[TM] NiFeLaSi₂ [I-4m2]: formation energy per atom = -0.72 eV atom⁻¹
[HISS] KAgC2 [P4/mmm], -0.75% biaxial strain in the (110) plane: lowest Γ-point phonon frequency excluding acoustic modes (imaginary reported as negative) = 69.22 1/cm
[PET-OMat-S (machine-learned potential)] Fe₂MnSi [Fm-3m], (110) plane strained biaxially by -1.6% (remark: without LO-TO splitting): highest Γ-point phonon frequency = 376 1/cm
[HSE06] NiInLa₂B₂N₂ [P-4m2]: mean atomic volume = 14.5 A^3/atom
[HISS+SOC] Rh₂BaGeAs [I4mm]: density of states N(E) averaged over approximately E_F ± 0.2 eV = 0.295 states/eV per atom
[DSH] ZrSnF₆ [Fm-3m]: calculated band gap = 8.09 eV
[r2SCAN] CdZnSi₂As₄ [I-4] (remark: without LO-TO splitting): highest Γ-point phonon frequency = 394 1/cm
[r2SCAN] Ga₃InAs₂Sb₂ [Amm2], under 6 GPa pressure: length of lattice vector a = 4.138 angstrom, lattice constant b = 8.247 angstrom, cell length c = 11.72 angstrom, mass density = 5.959 g/cm³, mean nearest-neighbour (NN) spacing = 2.482 angstrom, shortest bond length from Ga to its first coordination sphere = 2.419 angstrom